DFT results

Calculations on C18H20MnN4O8 [P-1, No. 2] with r2SCAN+rVV10 shifted to the HSE06 gap yield a refractive index at 589 nm for light polarized at 50° to b of 1.61, a refractive index at 589 nm for light polarized at 41° to b of 1.79 and a refractive index n for 589 nm light polarised at 38° to the c axis of 3.25. With r2SCAN, we obtain for Ta3Al5 [Cmmm] a number of 5d electrons per tantalum atom in filled states of 4.3, a centroid of the occupied Ta 5d PDOS (EF = 0) of -2.54 eV, a number of 3p electrons per aluminum atom in filled states of 2.1 and a centroid of the occupied Al 3p PDOS (EF = 0) of -4.12 eV. With r2SCAN, we obtain for PtZnGa intermetallic [P42/mmc, No. 131] an unsigned quadrupole coupling constant (QCC) of Ga of 2.98 MHz and a maximum gallium nuclear quadrupole resonance (NQR) frequency of 1.49 MHz. With r2SCAN, we obtain for the lithium europium nitride Li4EuN2 [I41/amd, No. 141] a current spin polarisation P of 1 %.